Calculated properties

Calculations on *CH3C(C)CHC → *CH2C(C)CHC + *H over Ru(0001) with rev-vdW-DF2 (remark: this method missed its lab check) yield an activation barrier relative to the adsorbed reactant of 0.77 eV. Calculations on the gas-phase dissociation MoO2Cl2(NHMe2)⁺ (in loosely held pieces) → MoO2Cl(NHMe2) + Cl⁺ with ωB97M-V//ωB97X-D3(BJ) (remark: not checked against measurements) yield a dissociation energy (T = 0 K) of 7.61 eV. Calculations on an ordered monolayer of the thiol C12H26S (R-SH → RS* + ½ H2, R = dodecyl) on pristine Ta(110) (coverage 4.35 molecules nm⁻², 1 per surface cell) with rev-vdW-DF2 (remark: this kind of calculation missed its lab check) yield a height of the monolayer's topmost atom above that of the uncoated surface, excluding hydrogen atoms of 14.4 Å. With PBE0-D3(BJ)//ωB97X-D3(BJ), we obtain for the gas-phase dissociative ionization e⁻ + HfPhCl3 → HfCl3 + Ph⁺ + 2 e⁻ (remark: not checked against measurements) a thermochemical threshold at 0 K of 12.00 eV. With r2SCAN with spin–orbit coupling + Boltzmann transport with a constant mean free path, we obtain for Ni2SrGe (space group P63/mmc, hexagonal) (DFT-r2SCAN optimised crystal structure) (remark: not checked against measurements) an orbital MR (B ⊥ I, Bλ = 100 T nm, three-axis average) of 2.4 %, an orbital MR (B ⊥ I, Bλ = 1000 T nm, three-axis average) of 45 %, a longitudinal orbital magnetoresistance Δρ/ρ at Bℓ = 100 T nm, averaged over three axes of 0.47 % and a longitudinal orbital magnetoresistance Δρ/ρ at Bℓ = 1000 T nm, averaged over three axes of 4.0 %. With ωB97M-V//ωB97X-D3(BJ), we obtain for the gas-phase dissociative ionization e⁻ + V(NMe2)3 → V(NMe2)2⁺ + NMe2 + 2 e⁻ (remark: not checked against measurements) a thermochemical threshold at 0 K of 9.13 eV. Calculations on the P21/c monoclinic phase of ZrO2 with Ca dopants at 3.12% of cation sites and charge-neutralizing O vacancies at 1.56% of sites (film constrained in plane to the (111) net of the polar phase, biaxially strained by +1%, own lowest-energy orientation, alloy modeled by one Zr31CaO63 SQS) with DFT-LDA (remark: not checked against measurements) yield a shortest lattice parameter of the pseudocubic cell of 4.913 Å, a middle pseudocubic lattice parameter of 5.052 Å and a longest edge of the pseudocubic cell of 5.280 Å. With PBEsol (partly with r2SCAN force constants) + T-matrix and Boltzmann transport, we obtain for a Be_In center in cubic indium arsenide (space group F-43m, cubic) ([defect] = 1×10²⁰ cm⁻³, q = -1, ignoring scattering from mobile carriers) (remark: the same calculation in r2SCAN missed its lab check on dopants that give free carriers; the defect's scattering is probably a little low; the host's gap nearly or wholly closes in this functional) a κ_L (300 K, defect IFC perturbation only) of 16.7 W m-1 K-1.